DFT results

Compound  Space group  Case  Functional  Remark  Smallest-magnitude principal value of the ¹⁷O hyperfine tensor [MHz]  Intermediate-magnitude principal value of the ¹⁷O hyperfine tensor [MHz]  ¹⁷O principal hyperfine coupling constant (largest in magnitude) [MHz]  A_iso^core(¹⁷O) [MHz]
polar orthorhombic HfO₂  Pca2₁, no. 29  defect pair of hafnium-site magnesium and hafnium-site tantalum, charge 0, spin 1/2, about C1 symmetry, nucleus: O with 3 Hf at 2.05 to 2.15 Å, 2.76 Å from the atom with the most spin  HSE06 hybrid DFT  this charge is never the stable one; the electron may be partly the host's own  -0.94  -1.04  -14.1  3.40
theta-Al₂O₃  -  defect pair of oxygen-site nitrogen and oxygen-site nitrogen, charge -1, spin 1/2, on the O site with 3 Al at a mean 1.79 Å and the O site with 3 Al at a mean 1.79 Å, about C2h symmetry, nucleus: O with 4 Al at 1.80 to 2.05 Å, 2.79 Å from the atom with the most spin, mean of 4 alike  HSE06 hybrid DFT  this charge is never the stable one  3.68  4.07  4.16  -0.18
monoclinic ZrO₂  -  defect pair of zirconium-site gallium and an oxygen vacancy defect, charge +2, spin 1/2, on the O site with 3 Zr at a mean 2.09 Å, about C1 symmetry, nucleus: O with 1 Ga at 1.92 Å and 2 Zr at 2.07 to 2.20 Å, 2.57 Å from the atom with the most spin  HSE06 hybrid DFT  -  -3.93  -4.34  -40.1  9.81